Task: estimate the r2SCAN-D4//ωB97X-D3(BJ) result for the gas-phase dissociative electron attachment e⁻ + Nb(O)Me3 → Nb(O)Me2 + CH3⁻ (remark: not checked against measurements).
Answer: minimum energy thermochemically required for the reaction at 0 K 3.08 eV

Q: What does PBE0-D3(BJ)//ωB97X-D3(BJ) give for dissociative electron attachment to gas-phase ZrCl3(OSiH3) forming SiH3O⁻ and ZrCl3 (remark: not checked against measurements)?
A: The minimum energy thermochemically required for the reaction at 0 K is 2.49 eV.

Q: What does B2GP-PLYP-D3(BJ)//ωB97X-D3(BJ) give for the gas-phase dissociative ionization e⁻ + Al(iPr)Cl → AlCl⁺ + iPr + 2 e⁻ (remark: not checked against measurements)?
A: The minimum energy thermochemically required for the reaction at 0 K is 10.19 eV.

Task: estimate the B2GP-PLYP-D3(BJ)//ωB97X-D3(BJ) result for the reaction C2F3Cl(g) + e⁻ → CFCl(g) + CF2⁺(g) + 2e⁻ (parent molecule: chlorotrifluoroethylene) (remark: this method's mean absolute error is over its lab check's limit).
Answer: minimum energy thermochemically required for the reaction at 0 K 14.86 eV

Q: What does B2GP-PLYP-D3(BJ)//ωB97X-D3(BJ) give for the gas-phase ion-pair formation e⁻ + Se(OH)(OMe) → Se(OH)⁻ + OCH3⁺ (rearranged) + e⁻ (remark: not checked against measurements)?
A: The minimum energy thermochemically required for the reaction at 0 K is 7.88 eV.

Task: estimate the r2SCAN-D4//ωB97X-D3(BJ) result for the gas-phase ion-pair formation e⁻ + ZrOI2 → ZrOI⁺ + I⁻ + e⁻ (remark: not checked against measurements).
Answer: minimum energy thermochemically required for the reaction at 0 K 7.67 eV

Task: estimate the B2GP-PLYP-D3(BJ)//ωB97X-D3(BJ) result for the gas-phase ion-pair formation e⁻ + GaHMe → GaMe⁺ + H⁻ + e⁻ (remark: not checked against measurements).
Answer: minimum energy thermochemically required for the reaction at 0 K 8.79 eV

Task: estimate the ωB97M-V//ωB97X-D3(BJ) result for the gas-phase dissociative electron attachment e⁻ + CF3 → CF2 + F⁻ (remark: not checked against measurements).
Answer: minimum energy thermochemically required for the reaction at 0 K 0.20 eV

Task: estimate the B2GP-PLYP-D3(BJ)//ωB97X-D3(BJ) result for the gas-phase dissociative electron attachment e⁻ + In(SiMe3)Cl2 → InCl2 + SiMe3⁻ (remark: not checked against measurements).
Answer: minimum energy thermochemically required for the reaction at 0 K 2.12 eV

Q: What does B2GP-PLYP-D3(BJ)//ωB97X-D3(BJ) give for the gas-phase dissociative ionization e⁻ + In(allyl)Me2 → In(allyl)Me⁺ + CH3 + 2 e⁻ (remark: not checked against measurements)?
A: The minimum energy thermochemically required for the reaction at 0 K is 8.43 eV.

Q: What does PBE0-D3(BJ)//ωB97X-D3(BJ) give for the SiCl3CHSiCl3 + H⁺ + 2e⁻ channel in the electron ionization of gas-phase CH2(SiCl3)2 (parent molecule: bis(trichlorosilyl)methane) (remark: not checked against measurements)?
A: The minimum energy thermochemically required for the reaction at 0 K is 17.77 eV.

Q: What does ωB97M-V//ωB97X-D3(BJ) give for the gas-phase dissociative electron attachment e⁻ + TaEtCl2 → TaCl2⁻ + C2H5 (remark: not checked against measurements; a ground state's spin is unsure)?
A: The minimum energy thermochemically required for the reaction at 0 K is 1.22 eV.

Task: estimate the r2SCAN-D4//ωB97X-D3(BJ) result for the gas-phase dissociative electron attachment e⁻ + RuCpEt(CO)2 → RuCp(CO)2⁻ + C2H5 (remark: not checked against measurements).
Answer: minimum energy thermochemically required for the reaction at 0 K 0.19 eV

Q: What does B2GP-PLYP-D3(BJ)//ωB97X-D3(BJ) give for the gas-phase dissociative ionization e⁻ + TiCl2(OMe)2 → TiCl(OMe)2 + Cl⁺ + 2 e⁻ (remark: not checked against measurements)?
A: The minimum energy thermochemically required for the reaction at 0 K is 17.15 eV.

Q: What does r2SCAN-D4//ωB97X-D3(BJ) give for the gas-phase dissociative ionization e⁻ + Ga(EtCp) → Ga + EtCp⁺ + 2 e⁻ (remark: not checked against measurements; a ground state's spin is unsure)?
A: The minimum energy thermochemically required for the reaction at 0 K is 11.24 eV.

Task: estimate the CCSD(T)//ωB97X-D3(BJ) result for the gas-phase dissociative ionization e⁻ + ZnMe(OSiH3) → Zn(OSiH3)⁺ + CH3 + 2 e⁻ (remark: not checked against measurements).
Answer: minimum energy thermochemically required for the reaction at 0 K 12.05 eV

Q: What does ωB97M-V//ωB97X-D3(BJ) give for the SO2⁻ + F dissociation channel of electron attachment to an isolated SO2F molecule (remark: not checked against measurements)?
A: The minimum energy thermochemically required for the reaction at 0 K is 0.62 eV.

Task: estimate the r2SCAN-D4//ωB97X-D3(BJ) result for the gas-phase dissociative ionization e⁻ + Zr(NHMe)4 → Zr(NHMe)3⁺ + NHMe + 2 e⁻ (remark: not checked against measurements).
Answer: minimum energy thermochemically required for the reaction at 0 K 9.02 eV

Task: estimate the ωB97M-V//ωB97X-D3(BJ) result for the gas-phase dissociative ionization e⁻ + GeMeF → GeMe⁺ + F + 2 e⁻ (remark: not checked against measurements).
Answer: minimum energy thermochemically required for the reaction at 0 K 12.35 eV

Task: estimate the B2GP-PLYP-D3(BJ)//ωB97X-D3(BJ) result for the gas-phase ion-pair formation e⁻ + Nb(NtBu)Br2 → Nb(NtBu)Br⁺ + Br⁻ + e⁻ (remark: not checked against measurements).
Answer: minimum energy thermochemically required for the reaction at 0 K 7.83 eV

Q: What does PBE0-D3(BJ)//ωB97X-D3(BJ) give for the gas-phase dissociative ionization e⁻ + WCl3(OH) → WCl3⁺ + OH + 2 e⁻ (remark: not checked against measurements; a ground state's spin is unsure)?
A: The minimum energy thermochemically required for the reaction at 0 K is 12.31 eV.

Task: estimate the r2SCAN-D4//ωB97X-D3(BJ) result for the gas-phase ion-pair formation e⁻ + GeMeBr2 → GeMeBr⁺ + Br⁻ + e⁻ (remark: not checked against measurements).
Answer: minimum energy thermochemically required for the reaction at 0 K 7.48 eV

Q: What does B2GP-PLYP-D3(BJ)//ωB97X-D3(BJ) give for the gas-phase ion-pair formation e⁻ + AlMe2(NSi2H6) → AlMe(NSi2H6)⁺ (rearranged) + CH3⁻ + e⁻ (remark: not checked against measurements)?
A: The minimum energy thermochemically required for the reaction at 0 K is 9.63 eV.

Task: estimate the r2SCAN-D4//ωB97X-D3(BJ) result for the gas-phase dissociative electron attachment e⁻ + ZnCl2(SMe2) → ZnCl(SMe2) + Cl⁻ (remark: not checked against measurements).
Answer: minimum energy thermochemically required for the reaction at 0 K 0.99 eV